DFT results

[PBEsol] ordered BiSbS₁.₅Te₁.₅, neutral Bi-on-Te antisite (Bi_Te) (next to 2 Bi and 1 Sb) in a sheet, 20-atom cell, chemical potentials of the pure elements: defect formation energy = 1.08 eV
[r2SCAN] Ga₂In₄P₃Sb₃ [C2], neutral Ga vacancy defect (Vac_Ga), 24-atom cell, chemical potentials of the pure elements: defect formation energy = 2.68 eV